When Mg at the Σ11 (113)[1-10] symmetric tilt grain boundary in fcc Cu (most stable site, one solute atom per 0.85 nm²) is calculated with DFT-r2SCAN, the r<sub>min</sub>(Mg–Cu) measured from the solute is 2.59 angstrom, the Bader partial charge of the Mg impurity atom is 1.59 e and the Voronoi polyhedral volume of the Mg solute atom is 13.0 Å3. We ran r2SCAN+rVV10 on Mg impurity at the coincidence-matched Cu(111)/bilayer-graphene heterointerface (most stable site, one solute atom per 0.66 nm², matched at 12:13 surface cells, rotated by 16.1°, graphene strained by -1.5% and -1.5%) (remark: an idealized interface, with no sites tried inside the graphene) and found that its r<sub>min</sub>(Mg–Cu) measured from the solute is 2.62 angstrom, its r<sub>min</sub>(Mg–C) measured from the solute is 2.81 angstrom, its Bader partial charge of the Mg impurity atom is 1.55 e and its Voronoi polyhedral volume of the Mg solute atom is 16.0 Å3.